First-principles data

TaWRu6 (P4/mmm); DFT (r2SCAN); density 14.10 g/cm³; mean distance to the nearest neighbour 2.700 Å; lattice constant a 3.851 Å; lattice constant c 7.713 Å; mean distance from the W site to its 12 nearest neighbours 2.703 Å